formula; symmetry; case; theory; remark; result
tantalum disilicide (TaSi₂); P6₂22; H trapped at a vacancy of Si, H next to 2 Ta and 2 Si; RPBE on rescaled r2SCAN geometries; not checked against measurements; "binding energy of interstitial hydrogen to the vacancy excluding ZPE (positive for attraction) 0.92 eV; H–vacancy binding energy (relative to interstitial H, positive for attraction, with r2SCAN ZPE correction) 0.95 eV"
SiH₂I₂* → SiH₂I* + I* on Ni/Si-terminated NiSi(111) with 1.9 (EtCp) per nm² already adsorbed; -; 1.54 nm² cell; rev-vdW-DF2; not checked against measurements; surface reaction energy ΔE, each adsorbate in its own cell -1.29 eV
the gas-phase ligand exchange SiH2Cl2 + Si(CH3)3(N(CH3)2) → SiHCl2N(CH3)2 + SiH(CH3)3; -; -; transition-state theory with Eckart tunneling on ωB97M-V//ωB97X-D3(BJ); "not checked against measurements; part of the path wasn't followed, so the barrier may be higher"; "log₁₀[k∞(100 °C)/(cm³ molec⁻¹ s⁻¹)] -30.0; log₁₀[k∞(200 °C)/(cm³ molec⁻¹ s⁻¹)] -27.1; log₁₀[k∞(300 °C)/(cm³ molec⁻¹ s⁻¹)] -25.3; log₁₀[k∞(400 °C)/(cm³ molec⁻¹ s⁻¹)] -23.9"
aqueous conversion of [Cd(C2H3O2)(OH)(H2O)3] (distorted trigonal bipyramidal, singlet, ligand bound by 1 carboxyl O) to [Cd(C2H3O2)(OH)(H2O)] (tetrahedral, singlet, ligand bound by 2 carboxyl O); -; "balanced by liquid water; ligand, in any protonation state: acetate"; r2SCAN-D4/SMD//B3LYP-D4 with no outer waters; not checked against measurements; ΔG° at 25 °C 4.9 kJ mol⁻¹
rutile (titania); -; copper substitutional on titanium (Cu(Ti)), charge -3; DFT-r2SCAN; -; "average partial charge from Bader analysis of 2 oxygen atoms 2.0 Å away from the defect center -1.10 e; average partial charge from Bader analysis of 4 oxygen atoms 2.1 Å away from the defect center -1.11 e; average partial charge from Bader analysis of 2 titanium atoms 2.9 Å away from the defect center 2.33 e; average partial charge from Bader analysis of 4 oxygen atoms 3.5 Å away from the defect center -1.19 e; average partial charge from Bader analysis of 6 titanium atoms 3.5 Å away from the defect center 2.31 e"
substrate-free ZrO₂ film 6 cation layers thick, cut parallel to the (001) plane of the monoclinic P21/c crystal; -; 2×1 cell, bare, doped with 2 Ga for Zr and 1 O vacancy per 54 Å² cell, dopants in the second cation layer; LDA on r2SCAN+rVV10 geometries; "not checked against measurements; the doped film is only metastable"; "solution energy per Ga, taking up β-Ga₂O₃ and giving off monoclinic ZrO₂ 0.732 eV per Ga; doping-induced change in the vacuum level difference (dopant-side surface minus opposite surface) 0.32 eV"
Si(100)-(2×1), with one OH and one H on each dimer, and every OH on the same side of the row; -; one impact of a neutral 25 eV Ar atom, incident along the normal, aimed at a point 0.1 Å from the highest Si atom, on a line that passes 0.97 Å from H 2.0 Å above the top and 0.73 Å from O 1.5 Å above the top, slab at 0 K; RPBE on r2SCAN geometries; "not checked against measurements; a longer run might end differently; one trajectory, not a mean"; E(relaxed slab) + E(departed species at rest) − E(initial slab) − E(free projectile) 3.58 eV
amorphous SiO₂ with 4.1 × 10¹⁴ F atoms/cm²; -; "etch step (*O)SiF3 + COF2(g) → *OCOF + SiF4(g) (COF2 breaking the last Si-O back bond; once the site has reacted with 2 HF), at the Si that starts bonded to F at 1.56, F at 1.57, F at 1.57 and O at 1.60 Å, whose 1.60 Å bond breaks, 1.45 nm² cell"; RPBE//r2SCAN+rVV10; "not checked against measurements; a better way to the gas may need less; one patch of a glass that a learned potential made; one site of one small amorphous model; the surface is metastable, as it has a lower form"; desorption energy E_des of the volatile product -0.21 eV
BH₂ adsorbed on F-precovered Ir(211) with 14.6 F atoms per nm²; -; 1.09 nm² cell; RPBE//rev-vdW-DF2; "the same calculation in rev-vdW-DF2 missed its lab check on clean surfaces; the layer rearranges into a higher form than its reference, and a lower one may exist; an adsorbed state may be short-lived; the layer has a lower arrangement that the search missed"; change in adsorption energy relative to the clean surface (positive = weaker binding) 1.13 eV
4H-SiC; P63mc; As on Si's site next to Sc on Si's site, on the hexagonal site of Si and the quasi-cubic site of Si, net spin 1 μB at charge +1 and 0 μB at charge 0; HISS + one-dimensional multiphonon theory with HSE06 coupling; such values missed their lab check badly, and real capture can be far faster; direct multiphonon hole capture cross-section at 300 K, charge state 0 1.7e-14 cm²
the reaction CH4* → CH3* + H* on Si-terminated MnP-type RhSi(011) (axes b < a < c) precovered with 8.8 CH3 per nm²; -; 1.58 nm² cell; RPBE//rev-vdW-DF2; "the layer has a lower arrangement that the search missed; the barrier may be too high, as the path starts above the reactants' lowest state; counts from the reactant's rearranged layer; the top may be too high, as its layer is in a higher form than the reactant's; the search may have missed a lower arrangement of the layer; the barrier may be too low, as DFT didn't follow the whole path"; "ETS − E(gas-phase reactant) 2.76 eV; TS energy shift, covered minus clean surface, gas-referenced 1.33 eV"
ZrF₄(100) in the β phase; -; ligand transfer F* + CH3OH → OCH3* + HF, which hands OCH3 to a top Zr atom (originally bonded to 6 F), 1.54 nm² cell; HSE06-D3(BJ)//r2SCAN+rVV10; not checked against measurements; "reactant adsorption energy before reaction (negative means binding) -1.42 eV; reaction energy at infinite separation of both reactants and products -0.11 eV; energy of the adsorbed products relative to the separated reactants, before desorption -0.33 eV; desorption energy of the product molecule 0.22 eV"
the product complex of the gas-phase protolysis Ni(CH2CHCH2)Cp + PH3 → Ni(CH2CHCH2)(PH2) + CpH; -; singlet; PBE0-D3(BJ)//ωB97X-D3(BJ); not checked against measurements; ΔH_298 with respect to the isolated reactants 15.1 kJ mol⁻¹
Ho-substituted Pbca HfO₂ (antipolar orthorhombic), Ho/(all cations) = 18.8%, compensating O vacancy site fraction = 4.69%; -; stress-free, one quasi-random Hf26Ho6O61 cell; DFT (LDA); "not checked against measurements; a more distorted form of the stress-free antipolar phase is lower"; "shortest axis of the pseudocubic unit cell 5.024 angstrom; middle pseudocubic lattice parameter 5.071 angstrom; longest cell edge in the pseudocubic setting 5.193 angstrom"
nitrogen-doped t-Hf₀.₅Zr₀.₅O₂ (P42/nmc), anion-site dopant fraction 3.12%, compensating oxygen-vacancy fraction 1.56% of O sites; -; clamped to the polar phase's (111) plane at -2% biaxial strain, in its own lowest orientation, one quasi-random Hf16Zr16O61N2 cell; DFT (LDA); "the same calculation in r2SCAN+rVV10 missed its lab check; the tetragonal cell is distorted, and is tetragonal only on average; linear only in small fields; functionals disagree widely"; "mean strain-clamped static permittivity, electronic plus ionic 38.8; static permittivity normal to the film at fixed strain, with its fourfold axis at about 55° to the film's normal 50.3; smallest principal component of the clamped static dielectric tensor 20.8; intermediate principal clamped static permittivity ε^S 33.3; largest principal static relative permittivity ε^S 62.4"
(-111) HfF₄; -; reaction Hf* + 4 F* + 4 H2(g) → Hf vacancy + HfH4(g) + 4 HF(g) at a top Hf atom (originally bonded to 6 F), 1.78 nm² cell; RPBE//r2SCAN+rVV10; r2SCAN+rVV10 missed its lab check on which materials etch; overall energy of reaction per atom etched 10.10 eV
otherwise H-covered Ge(110); -; reaction GeH3SiH3(g) → GeH3* + SiH3* (dissociative adsorption) at two bonded surface atoms (bare Ge and bare Ge), 1.36 nm² cell; r2SCAN+rVV10; -; "d(Ge–Ge) at the TS (bond formed) 2.83 angstrom; R(Si-Ge) in the transition-state geometry, new bond 2.59 angstrom; transition-state interatomic distance of the Ge–Si bond broken in the reaction 2.55 angstrom; lower bound on ν‡ (imaginary mode, absolute value) 154 cm⁻¹"
amorphous In-Zn oxide (In:Zn = 2:1); -; "O atom (bonded to 3 In and 1 Zn; 2.77 Å from the defect) at an O vacancy (charge +2; the missing O was bonded to 4 In; nearest metals In at 2.4 Å, In at 2.5 Å, In at 2.5 Å, In at 2.7 Å and Zn at 3.5 Å)"; LAK on r2SCAN geometries; "such values missed their lab check; a learned potential made the glass"; ¹⁷O quadrupole coupling constant (C_Q) -3.00 MHz
fluorinated α-Al₂O₃(0001) (15.3 bridging F/nm²) after adsorption of 2.9 HF/nm²; -; removal of one surface atom as H2O(g), 1.37 nm² cell; r2SCAN+rVV10; "not checked against measurements; a rebuilt layer, which a real surface needn't reach; an upper bound"; lowest-energy removal cost among the sites examined, any ligands taken off the surface 1.20 eV
gas-phase ion-pair formation e⁻ + P(NH2)(OtBu)2 → P(OtBu)2⁺ + NH2⁻ + e⁻; -; -; PBE0-D3(BJ)//ωB97X-D3(BJ); not checked against measurements; thermochemical onset at 0 K 8.83 eV
amorphous Ga-Zn oxide (Ga:Zn = 5:1); -; "12 O atoms (those within 4 Å of the defect) at an O vacancy (charge 0; the missing O was bonded to 3 Ga; nearest metals Ga at 1.5 Å, Ga at 1.6 Å, Ga at 2.2 Å, Ga at 3.1 Å and Zn at 3.5 Å)"; DFT-r2SCAN; "not checked against measurements; a learned potential made the glass"; initial-state contribution to the mean oxygen 1s binding-energy shift from the same atoms in the absence of the defect -0.07 eV
H₂* → 2 H* on Ru(0001) with 3.1 nm⁻² of preadsorbed Me-amd; -; 1.59 nm² cell, Me-amd: N,N'-dimethylacetamidinate; rev-vdW-DF2; "this method missed its lab check on clean surfaces' barriers; no saddle was found on the path"; "energy of the highest point on the proposed reaction path with respect to the isolated adsorbed products 0.86 eV; Ea,app along the proposed path (gas-phase reactant as reference) -0.30 eV"
C-type yttria; -; hydrogen interstitial (Hᵢ), net spin 0 μB at charge +1 and 1 μB at charge 0; DD-r2SCAN; "one charge is never the lowest (negative U); from an extrapolated curve; such values missed their lab check"; "structural relaxation energy of the q = 0 state from the atomic positions of the q = +1 state 1.28 eV; electron–phonon coupling strength (Huang–Rhys factor) in charge state 0, from the geometry of charge state +1 33"
Ta₄N₃; I4/mmm; hydrogen hopping between interstitial positions, at the highest saddle for diffusion within the (001) plane, H next to 2 Ta and 1 N; DFT-r2SCAN; -; "partial charge on hydrogen from Bader analysis -0.41 e; volume of the H atom's Bader basin 3.4 Å³"